Calculated properties

O vacancy with added 2 H near the interface of La-doped HfO2/SiO2 on Si(001), first SiO2/HfO2 interface (no. 2), 0.2 Å into the amorphous HfO2 | DFT-HSE06 (remark: one site in one model; includes a wider rearrangement of the stack; a lower structure may be missing; the passivant doesn't stay bonded at the defect; its depth differs with its charge; not checked against measurements) | binding energy (positive if bound) relative to 2 separate atoms of interstitial H 4.2 Å into the amorphous HfO2 (Fermi level at the VBM of Si) -0.30 eV